{"formula": "TiMo2Mn4Al", "sg": "R-3m, #166", "xc": "r2SCAN", "magnetization M [μB per atom]": 0.00}
{"formula": "Hf2Sn3O10", "sg": "C2/m", "xc": "r2SCAN", "volume per atom [Å3/atom]": 12.2}
{"formula": "Na3Fe2O5", "sg": "P-1, #2", "xc": "r2SCAN+U", "magnetization M [μB per atom]": 0.50}
{"formula": "LiCuGa2", "sg": "Fm-3m, #225", "xc": "r2SCAN", "magnetization M [μB per atom]": 0.00}
{"formula": "MnPtBi", "sg": "F-43m", "xc": "PBE", "mass density [g/cm^3]": 11.57, "formation energy with respect to competing phases [meV per atom]": 181, "cohesion energy [eV per atom]": 4.12, "D(E_F) [per eV per atom]": 0.33}
{"formula": "CsBi2F7", "sg": "Fm-3m, #225", "xc": "HSE06", "calculated band gap E_g [eV]": 2.49}
{"formula": "Rb2Be4SiAs2", "sg": "P2/m, #10", "xc": "HSE06", "calculated smallest valence-to-conduction band separation at the same k-point [eV]": 1.81}
{"formula": "SrHgSnS4", "sg": "Ama2, #40", "xc": "HSE06", "calculated smallest valence-to-conduction band separation at the same k-point [eV]": 2.94}
{"formula": "LiV2Se4", "sg": "C2/m, #12", "xc": "r2SCAN", "maximum on-site magnetic moment [Bohr magnetons]": 1.59, "J_s [T]": 0.25, "magnitude of the spin polarization at the Fermi level [%]": 91, "energy gain of the FM state over the most stable alternative spin configuration [meV per magnetic atom]": 5}
{"formula": "BaMg2As2", "sg": "Pnma", "xc": "r2SCAN", "mass density [g/cm^3]": 4.25, "formation energy with respect to competing phases [meV per atom]": 37, "cohesion energy [eV per atom]": 3.36}
{"formula": "YbBe2", "sg": "Fd-3m", "xc": "r2SCAN", "bulk modulus [GPa]": 69}
{"formula": "CoFe2S6", "sg": "P-1, #2", "xc": "r2SCAN+rVV10", "magnetization M [μB per atom]": 0.11}